DFT results

orthorhombic Ti3SnC [No. 63] by DFT (PBEsol) -> near-Fermi-level density of states (DOS, window half-width ≈ 0.4 eV) 0.671 states/eV per atom
triclinic CaAu10Ag2 [No. 2], neutral interstitial Ag (Ag_{i}), 26-atom cell by DFT (PBEsol) -> near-Fermi-level density of states (DOS, window half-width ≈ 0.4 eV) 0.284 states/eV per atom
monoclinic Y4SiAsS2 [No. 10], In dopant on a Si site (In_{Si}), 1 in 4 by HSE06 hybrid DFT -> substitution energy E_sub 1.85 eV
tetragonal Pd4Ag5 [No. 139], (001) surface, 6.0 Å film by EAM (force field) -> surface energy 1.22 J/m^2
orthorhombic SbAsTe3 [No. 62], ultrathin sheet, 1 layer by HSE06+D3 -> E_vac − E_CBM 3.93 eV
tetragonal Rh4Ni5 [No. 139], (100) surface, 7.7 Å film by r2SCAN meta-GGA -> near-Fermi-level density of states (DOS, window half-width ≈ 0.2 eV) 1.042 states/eV per atom, spin polarization around the Fermi energy -51.15 %, maximum local spin moment 1.190 Bohr magnetons
triclinic ordered Ba0.5Sr0.5PtIn2 [No. 2] by DFT-LDA -> computed energy gap 0.00 eV
rhombohedral Sc4Ru2PdGa [No. 166] by r2SCAN+D3(BJ) -> near-Fermi-level density of states (DOS, window half-width ≈ 0.4 eV) 0.457 states/eV per atom